First-principles data

compound  space group  system  functional  remark  result  expt.
ordered W0.5Mo0.5O3  P21/m  under biaxial strain of +2% in the (001) plane  rev-vdW-DF2  -  longest W bond length in the first coordination shell 2.121 Å; ε_⊥ (normal to the (001) plane) -2.868 %  -
IrMoO4  Cmmm  P = 15 GPa  DFT-PBE  not the ground state  magnetic moment per atom 0.16 Bohr magnetons per atom  -
BaSO3  P21/m  -  DFT (r2SCAN)  -  calculated min. direct gap 4.866 eV  -
ordered WSe0.5Te1.5  P3m1  uniaxial strain ε = +1.2% along [11-20]  GW (G0W0 from PBE)  -  calculated band gap E_g 1.02 eV  -
Bi2Te3  R-3m  -  revPBE+D3(BJ)  doubtful: the gap is so narrow that the bands may be inverted  harmonic mean of the directional hole effective masses 0.046 m0  hole mass 0.21 m_e (300 K)
MnPtTe2  Imm2  under biaxial strain of +3.6% in the (001) plane  DFT-PBEsol  -  longest Mn bond length in the first coordination shell 2.874 Å; ε_⊥ (normal to the (001) plane) -4.013 %  -
MnCo3PbGa3  R3  under biaxial strain of -2% in the (0001) plane  DFT-PBEsol  -  magnetic moment per atom 0.64 Bohr magnetons per atom  -
InGaSc2N4  P3m1  P3m1 configuration, 20% heteroatomic pairs  DFT-PBEsol  -  unit-cell parameter a 3.436 Å; unit-cell parameter c 10.74 Å; crystal density 4.997 g/cc; mean nearest-neighbour (NN) spacing 2.042 Å  -
BAlSbAs  P1  -  DFT-PBEsol  -  crystal density 4.753 g/cc; mean nearest-neighbour (NN) spacing 2.233 Å; unit-cell parameter a 7.366 Å; unit-cell edge length b 7.517 Å; unit-cell parameter c 7.711 Å  -
AlB5N6  Amm2  P = 4.5 GPa  GFN1-xTB (tight binding)  -  m_e* 0.67 m0  -
TaSiC2  P3m1  -  PET-MAD-S 1.6 (machine-learned potential)  -  C44 71.25 GPa; ν (Hill average) 0.304; aggregate compressional wave velocity V_P 6.551 km/s; polycrystalline transverse sound velocity 3.478 km/s; Debye temperature from elastic constants 501.2 K  -
W3Mo2CrN6  C2/m  +2.4% (001) biaxial strain, out-of-plane dimension fixed  DFT-PBE  -  magnetic moment per atom 0.19 Bohr magnetons per atom  -
Rb2FBr  P4/mbm  -0.5% uniaxial strain along [100]  DFT (r2SCAN)  doubtful  harmonic mean of the directional hole effective masses 1.085 m0  -
TiTa3Mo4  Cmm2  +1% biaxial strain in the (010) plane  EAM (force field)  -  V/N 16.8 Å³ per atom  -
Nb3Cr2In4  P63/mcm  -  DFT-PBE  -  magnetic moment per atom 0.00 Bohr magnetons per atom  -
AuAlSSe  R3m  -  DFT-PBE  -  density of states within about 0.2 eV of the Fermi energy 0.214 states/eV per atom; Fermi-surface average of v_F 4.407 10⁵ m/s  -